Simulation summary

Formula & System & Method & Remark & Energy of mixing from Bi5SbTe9 and Bi5SbSe9 as such sheets [meV/atom] \\
\hline
Bi$_{5}$SbTe$_{8}$Se & two-dimensional crystal & LDA & doubtful: it includes the strain energy of another functional's geometry & 6.720 \\